Calculated properties

Experimentally, unstrained MgSe (hexagonal, P63mc) has a = 4.145, c = 6.723 Å. Experimentally, unstrained MgSe (phase not stated) has a density of 4.21 g/cm³. We ran PBEsol on B4 magnesium selenide ((112̄0) plane strained biaxially by +3%) and found that its lattice constant a is 4.285 Å, its lattice constant c is 6.985 Å, its density is 3.184 g/cm³, its mean distance to the nearest neighbour is 2.587 Å, its shortest distance from Se to its first shell of neighbours is 2.587 Å and its longest distance from Se to its first shell of neighbours is 2.612 Å.
When Cd₃HgSe₃Te (space group P3m1) is calculated with Stillinger-Weber (force field), the lowest optical phonon at the zone centre (negative if imaginary) is 36.62 cm⁻¹.